Simulation summary

1. BiMg3O5 in P1: r2SCAN+rVV10 density 5.60 g/cm³, energy above competing phases 99 meV/atom, cohesive energy 4.78 eV/atom